First-principles data

Q: What does optB88-vdW give for ordered Cs0.5Na0.5Br (P4/nmm, #129)?
A: The electron effective mass m* is 0.35 m_e.

Task: estimate the DFT (r2SCAN) result for NbFeAs (P-62m, #189) (remark: not the ground state; doubtful: it relaxed to a cell whose proportions differ from the given one's by over 8%).
Answer: polycrystalline longitudinal sound velocity 5.829 km s⁻¹, aggregate shear-wave velocity VS 3.028 km s⁻¹ and Debye temperature derived from elastic moduli 413.3 K

Task: estimate the DFT (r2SCAN) result for Cs4BiPO5 (Cm, #8).
Answer: ⟨d⟩ from the P site to its 3 NNs 1.597 angstrom

Q: What does PET-OMAD-S (machine-learned potential) give for BaIr2Ga5 (Immm, #71) (+4.5% shear deformation between [001] and [100])?
A: The elastic strain energy is 3.101 meV per atom and the stress in shear is 1.115 GPa.